Computed values

| Crystal | Case | Method | Remark | Result |
|---|---|---|---|---|
| two-HF cleavage of the B-O bond of the BSG cluster BF2-OSi(OH)3, aqueous phase | 3 extra explicit H2O, [preassociated etchant] = 1 M, associative mechanism | ωB97M-V/SMD//B3LYP-D4 | this method missed its lab check; no saddle was found, so a constrained structure stands in for it | free energy at 25 °C of the third activated complex (cleavage of the B-O bond) with the separated reactants taken as zero 40.7 kJ mol⁻¹ |
| the aqueous cleavage of the Si-H bond of SiH3-H by water (helped by NH3) | 3 further explicit waters, etchant at 1 mol/L, associative path | ωB97M-V/SMD//B3LYP-D4 | this method missed its lab check; in ωB97M-V/SMD it lies below a neighboring minimum, so is no barrier from that side | Gibbs energy ΔG of transition state 3 (hydrogen transfer step) with respect to infinitely separated reactants at 25 °C 78.9 kJ mol⁻¹ |
| B-N bond hydrolysis of B(OH)2-NHBH2 (BN cluster model) in water | associative mechanism, in pure water, 3 extra water molecules treated explicitly | ωB97M-V/C-PCM//B3LYP-D4 | this method missed its lab check; in ωB97M-V/SMD it lies below a neighboring minimum, so is no barrier from that side | free energy at 25 °C of the third activated complex (cleavage of the B-N bond) with the separated reactants taken as zero 69.8 kJ mol⁻¹ |
| Si–N bond cleavage in the silicon nitride cluster model Si(NH2)(OH)2-NHSiH3 by HF with HCl in aqueous solution | 3 extra explicit H2O, [preassociated etchant] = 1 M, associative mechanism | ωB97M-V/SMD//B3LYP-D4 | this method missed its lab check; no saddle was found, so a constrained structure stands in for it | free energy at 25 °C of the third activated complex (cleavage of the Si-N bond) with the separated reactants taken as zero -62.8 kJ mol⁻¹ |
| aqueous-phase attack of H2O on the oxide of SiGe (modeled by the Ge(OH)F2-OSiH3 cluster) with rupture of the Ge–O bond | associative mechanism, in pure water, 3 extra water molecules treated explicitly | PBE0-D3(BJ)/SMD//B3LYP-D4 | this method missed its lab check; in ωB97M-V/SMD it lies below a neighboring minimum, so is no barrier from that side | ΔG(separated reactants → TS3) at 25 °C with 2 H transfers in TS3 15.3 kJ mol⁻¹; ΔG(isolated reactants → H-transfer TS4) at 25 °C 16.7 kJ mol⁻¹ |
| aqueous Si-Si bond oxidation reaction Si(SiH3)F2-SiH3 + H2O2 (cluster model of silicon) | 1 further explicit water, etchant at 1 mol/L, multistep oxidation | LC-ωPBE-D3(BJ)/SMD//B3LYP-D4 | this method missed its lab check; a structure keeps a stray imaginary mode | TS3 Gibbs energy relative to the separated reactants at 25 °C (Si-O formation, Si-Si rupture, O-O rupture, H transfer) 87.2 kJ mol⁻¹ |
| breaking of the silicon–germanium bond of SiH2(GeH3)-GeH3, a cluster mimicking SiGe, by the F⁻ anion with the NH4⁺ cation in water | 3 extra explicit H2O, [preassociated etchant] = 1 M, associative mechanism | r2SCAN-D4/SMD//B3LYP-D4 | this method missed its lab check; no saddle was found, so a constrained structure stands in for it | TS3 free energy referenced to the free reactants (Si-O bond making, 25 °C) 82.2 kJ mol⁻¹ |
| H3PO4-induced splitting of GaCl2(H2O)-PH2 (GaP model cluster) at its Ga–P bond under aqueous conditions | 1 M etchant, 3 more waters treated explicitly, bond from the metal to the incoming group forms first | r2SCAN-D4/SMD//B3LYP-D4 | this method missed its lab check; in ωB97M-V/SMD it lies below a neighboring minimum, so is no barrier from that side; includes the metal's uptake of water; the metal may hold too few waters | free energy at 25 °C of the third activated complex (cleavage of the Ga-P bond) with the separated reactants taken as zero -7.5 kJ mol⁻¹ |
| aqueous reaction of OH⁻ and N(CH3)4⁺ with Si(OH)2F-NHSiH3 (a model cluster for Si3N4) that breaks the Si–N bond | 3 extra explicit H2O, [preassociated etchant] = 1 M, associative mechanism | ωB97M-V/SMD//B3LYP-D4 | this method missed its lab check; in ωB97M-V/SMD it lies below a neighboring minimum, so is no barrier from that side | Gibbs energy ΔG of transition state 3 (hydrogen transfer step) with respect to infinitely separated reactants at 25 °C -1.1 kJ mol⁻¹ |
| Si-H bond of Si(OSiH3)2(SiH3)-H, a cluster model of silicon's native oxide, cleaved in water by OH⁻ with N(CH3)4⁺ | 3 extra explicit H2O, [preassociated etchant] = 1 M, associative mechanism | ωB97M-V/SMD//B3LYP-D4 | this method missed its lab check; in ωB97M-V/SMD it lies below a neighboring minimum, so is no barrier from that side | Gibbs energy ΔG of transition state 3 (hydrogen transfer step) with respect to infinitely separated reactants at 25 °C 1.4 kJ mol⁻¹ |
| the aqueous cleavage of the Ge-N bond of GeF3-NH2 (a cluster model of the oxidised surface of a nitride of Ge) by H2O2 (keeping its O-O bond) | 3 further explicit waters, etchant at 1 mol/L, associative path | LC-ωPBE-D3(BJ)/SMD//B3LYP-D4 | this method missed its lab check; in ωB97M-V/SMD it lies below a neighboring minimum, so is no barrier from that side | Gibbs energy ΔG of transition state 3 (hydrogen transfer step) with respect to infinitely separated reactants at 25 °C -1.0 kJ mol⁻¹ |
| Si–Si bond cleavage in the SiGe cluster model SiF3-Si(SiH3)(GeH3)2 by OH⁻ in aqueous solution | 1 M etchant, 3 more waters treated explicitly, associative channel | ωB97M-V/SMD//B3LYP-D4 | this method missed its lab check; in ωB97M-V/SMD it lies below a neighboring minimum, so is no barrier from that side | Gibbs energy ΔG of transition state 3 (hydrogen transfer step) with respect to infinitely separated reactants at 25 °C -37.7 kJ mol⁻¹ |